{"compound": "matlockite-type SrFBr", "method": "PBE", "calculated largest spacing between adjacent energy levels near the Fermi level [eV]": 5.175, "calculated highest occupied to lowest unoccupied eigenvalue gap [eV]": 5.175}
{"compound": "magnesium chloride", "space_group": "P4_2/mnm", "system": "neutral Mg vacancy (V_Mg), biaxially strained by -1% in the (001) plane, supercell of 24 atoms, magnesium-rich", "method": "PET-OMat-S (machine-learned potential)", "formation enthalpy [eV]": 7.67}
{"compound": "LaSbTe(100) slab", "space_group": "P4/nmm", "system": "film thickness 10.9 Å", "method": "LDA", "remark": "doubtful: it includes the strain energy of another functional's geometry", "surface energy per unit area [J/m²]": 1.00}
{"compound": "Cd2Hg2Cl3I5", "space_group": "Pmm2", "system": "neutral I self-interstitial (I_i), 24 atoms per supercell", "method": "LDA", "calculated largest spacing between adjacent energy levels near the Fermi level [eV]": 0.286, "calculated highest occupied to lowest unoccupied eigenvalue gap [eV]": 0.000}
{"compound": "Sr4HfTiZr2O12", "space_group": "P4/m", "method": "PBEsol+U", "calculated energy gap [eV]": 3.05}
{"compound": "vacancy-ordered double perovskite cesium tellurium iodide", "system": "Sb substitutional on Te (Sb_Te), 1-in-4 replacement", "method": "r2SCAN", "substitutional energy [eV]": -0.36}
{"compound": "monoclinic sodium hydroxide(010) slab", "system": "film thickness 8.4 Å", "method": "PBEsol", "surface energy per unit area [J/m²]": 0.43}
{"compound": "Mg2HfSiAs4", "space_group": "I-4", "system": "Al substitutional on Si (Al_Si), 1-in-4 replacement", "method": "mBJ", "largest on-site spin moment [μB]": 0.081}
{"compound": "Sn5Si3Ge2", "space_group": "R3m", "method": "AM05+SOC", "remark": "doubtful: it includes the strain energy of another functional's geometry", "enthalpy of mixing ΔH_mix from the R3m end members SnGe and SnSi [meV/atom]": 10.29}
{"compound": "TiMoC", "space_group": "P3m1", "system": "O substitutional on C (O_C), 25% O doping", "method": "LDA", "near-Fermi-level density of states (DOS, window half-width ≈ 0.4 eV) [states/eV per atom]": 0.509}
{"compound": "CuO", "space_group": "P42/mmc", "system": "H substituting for O, 1 in 16", "method": "r2SCAN", "substitutional energy [eV]": 2.07}
{"compound": "RbLaS2", "space_group": "R-3m", "system": "neutral Rb vacancy (V_Rb), 28-atom cell, chemical potentials of the pure elements", "method": "SevenNet-0 (machine-learned potential)", "formation enthalpy [eV]": 2.22}